Simulation summary

1. HfTeH2 [R-3m], on the lattice of HfSeH2: rVV10 (remark: without LO-TO splitting) ω_max(Γ) 1355 1/cm
2. Ir5In [P-62m]: DFT-PBEsol (remark: without LO-TO splitting) ω_max(Γ) 202 1/cm
3. tetragonal Ru3NbTaZr [P4mm]: MACE-MPA-0 (machine-learned potential) (remark: without LO-TO splitting) ω_max(Γ) 189 1/cm
4. orthorhombic ZnRh2Ru [Cmmm]: MACE-MPA-0 (machine-learned potential) (remark: without LO-TO splitting) ω_max(Γ) 204 1/cm